r²SCAN+rVV10 gives Ga substituting for Sn (site 2 of 2) in Sn2BiTaO6 (R3) (1 in 8) a calculated maximum gap around the Fermi energy of 0.783 eV and a calculated ε(lowest unoccupied) − ε(highest occupied) of 0.783 eV.